SrAl2Si2 [P-3m1, #164] / PBE (remark: doubtful: it includes the strain energy of another functional's geometry) / formation energy: -0.34 eV/atom
ScNbInC [P63mc], neutral Nb-on-In antisite, 32-atom cell / PBE / mean outward shift of the defect site's first shell of neighbours: -0.016 Å / largest shift of a host atom: 0.050 Å
rocksalt silver chloride [Fm-3m, #225], neutral Ag monovacancy, 32 atoms per supercell / r2SCAN / mean outward shift of the defect site's first shell of neighbours: 0.079 Å / largest shift of a host atom: 0.079 Å
ordered Ga0.2Al0.8P [Imm2, #44] / PET-OMAD-S+D3(BJ) (machine-learned potential) / bulk modulus: 87 GPa